First-principles data

At the rev-vdW-DF2 on r2SCAN+rVV10 geometries level, one N atom on free-standing monolayer h-BN with a four-atom hole (one N and its three neighbours) whose 6 rim atoms are replaced by O (remark: r2SCAN+rVV10 missed the one such barrier measured; changing places with one of the sheet's atoms may be far easier; partly strain, at r2SCAN+rVV10's lattice constant) shows an energy relative to the free atom (at the transition state for passing through) of 0.43 eV, an energy relative to ½ N2 (at the transition state for passing through) of 5.55 eV and an energy relative to an adatom on the pristine sheet (at the transition state for passing through) of 0.95 eV. At the HSE06-D3(BJ) on r2SCAN+rVV10 geometries level, one C atom on free-standing monolayer h-BN with a four-atom hole (one B and its three neighbours) (remark: r2SCAN+rVV10 missed the one such barrier measured; bonds of the sheet break open; the top is no saddle, but the path's highest minimum; partly strain, at r2SCAN+rVV10's lattice constant) shows an energy relative to the free atom (at the transition state for passing through) of -6.12 eV and an energy relative to an adatom on the pristine sheet (at the transition state for passing through) of -5.12 eV. At the r2SCAN+rVV10 level, single Cd atom on freestanding 1H-MoTe2 monolayer with an Te divacancy formed by removing the top and bottom Te atoms of one column (remark: this method missed its lab check; may not be converged) shows an energy relative to the free atom (at the transition state for passing through) of 0.06 eV, an energy relative to bulk Cd (at the transition state for passing through) of 1.38 eV and an energy relative to an adatom on the pristine sheet (at the transition state for passing through) of 0.30 eV. At the RPBE on r2SCAN+rVV10 geometries level, single Sr atom on freestanding pristine monolayer 1T-HfS2 (remark: the same calculation in r2SCAN+rVV10 missed its lab check; may not be converged) shows an energy relative to the free atom (at the transition state for passing through) of 2.63 eV.